Simulation summary

1. tetragonal aluminum tantalate (AlTaO4) in I4_1md, #109, oxygen vacancy, Wyckoff site 8b, x = 0, y = 0.2, z = 0.25, growth conditions minimizing the defect formation energy: r²SCAN with HSE06 band edges (remark: further charges may be stable) formation energy with Fermi level at valence band top (charge +2) -4.45 eV, formation energy with Fermi level at valence band top (charge +1) -1.08 eV, formation energy with Fermi level at valence band top (charge 0) 2.86 eV